Simulation summary

Compound & Symmetry & Theory & Mixing energy relative to MgCdSnS$_{3}$ and MgCdSnSe$_{3}$ in the P3m1 structure [meV per atom] \\
\hline
Mg2Cd2Sn2Se5S & Cm & HSE & 2.413 \\